Calculated properties

Ag2In2Se3Te (C2) | r2SCAN | mean bond length between the Ag site and its 4 nearest neighbours: 2.695 angstrom
Ga2AgCaSi (Imm2, no. 44), at the lattice parameters of CaCuGa2Si | r2SCAN | mean bond length between the Ag site and its 4 nearest neighbours: 2.523 angstrom